DFT results

DFT (r2SCAN) predicts that an In atom (bonded to 5 O; 3.89 Å from the defect) at interstitial H (charge -1; as a hydroxyl; nearest metals Ga at 2.4 Å, Zn at 2.6 Å, In at 2.8 Å, Ga at 3.1 Å and Zn at 3.3 Å) in glassy InGaZnO₄ (remark: such values missed their lab check, which had only other elements; a learned potential made the glass; metals trap two of the electrons, and in HSE06 such forms are almost never as stable as charge +1; includes a lasting rearrangement of the glass) has a quadrupole coupling C_Q of ¹¹⁵In of -218 MHz and a field-gradient asymmetry η of 0.89.
LAK on r2SCAN geometries predicts that an In atom (bonded to 5 O; 2.79 Å from the defect) at interstitial H (charge -1; as H on metal; nearest metals In at 1.8 Å, In at 2.2 Å, In at 2.8 Å, In at 3.4 Å and In at 3.5 Å) in glassy In₂O₃ (remark: such values missed their lab check, which had only other elements; a learned potential made the glass; usually not the lowest form at this charge) has a quadrupole coupling C_Q of ¹¹⁵In of 150 MHz.
HSE06 on r2SCAN geometries predicts that an In atom (bonded to 6 O; 2.91 Å from the defect) at interstitial H (charge -1; as a hydroxyl; nearest metals In at 2.4 Å, Zn at 2.5 Å, In at 2.5 Å, In at 2.8 Å and In at 2.9 Å) in amorphous In-Ga-Zn oxide (In:Ga:Zn = 4:1:1) (remark: such values missed their lab check, which had only other elements; a learned potential made the glass; metals trap two of the electrons, and in HSE06 such forms are almost never as stable as charge +1; includes a lasting rearrangement of the glass) has a quadrupole coupling C_Q of ¹¹⁵In of 162 MHz.
HSE06 on r2SCAN geometries predicts that an In atom (with a share of the trapped electrons; neighbours O at 2.17, 2.19, 2.22 and 2.28 Å; nearest metal In at 2.80 Å; 1.95 Å from the defect) at an O vacancy (charge 0; the missing O was bonded to 3 In; nearest metals In at 1.7 Å, In at 2.0 Å, In at 2.6 Å, Zn at 3.3 Å and In at 3.6 Å) in amorphous oxide with a metal composition of In:Ga:Zn = 3:1:1 (remark: such values missed their lab check, which had only other elements; a learned potential made the glass; the sign means little, as η is near 1) has a quadrupole coupling C_Q of ¹¹⁵In of -135 MHz and a field-gradient asymmetry η of 0.94.